At the r2SCAN meta-GGA level, LiFePt6 [Fm-3m] shows an interband contribution to ε2 at 0.5 eV of 57, an interband contribution to ε2 at 0.75 eV of 51, an interband contribution to ε2 at 1 eV of 58, an interband contribution to ε2 at 1.25 eV of 49, an interband contribution to ε2 at 1.5 eV of 50 and an interband contribution to ε2 at 2 eV of 28.
At the r2SCAN meta-GGA level, MoCoRu2 [P4/mmm] shows an interband contribution to ε2 at 3 eV of 30 and an interband contribution to ε2 at 5 eV of 8.2.
At the r2SCAN meta-GGA level, MgAg₅Au₆ [Cmmm] shows an interband contribution to ε2 at 0.5 eV of 49, an interband contribution to ε2 at 0.75 eV of 14, an interband contribution to ε2 at 1 eV of 8.3, an interband contribution to ε2 at 1.25 eV of 7.5, an interband contribution to ε2 at 1.5 eV of 6.5 and an interband contribution to ε2 at 2 eV of 3.1.
According to r2SCAN meta-GGA, Ca₃AuIn₃Sn₂ [P6̄2m] has an interband contribution to ε2 at 0.5 eV of 9.5, an interband contribution to ε2 at 0.75 eV of 11, an interband contribution to ε2 at 1 eV of 33, an interband contribution to ε2 at 1.25 eV of 53, an interband contribution to ε2 at 1.5 eV of 32 and an interband contribution to ε2 at 2 eV of 31.